Computed values

an O vacancy near the interface of amorphous Al2O3 on amorphous InGaZnO4, 1.5 Å into the amorphous InGaZnO4 from interface 1, at a site bonded to 1 Ga + 2 In; HSE06 hybrid DFT (remark: one site in one model; one charge is only metastable; the glass itself may hold the carrier; a nearby site is lower; a lower state of another sort isn't counted; the carrier is trapped on other atoms nearby; a lower structure may be missing; this method missed its lab check; includes rebonding); mass-weighted displacement ΔQ between the charge states (+2/0): 17.9 amu^½ Å
CoSi₂ (Fm3̄m, No. 225), C interstitial defect (Cᵢ), with one Co atom displaced off-site; PBEsol + defect scattering theory (remark: not checked against measurements; less reliable, as a host atom has left its site); residual resistivity in the dilute limit: 14.9 μΩ cm per at.%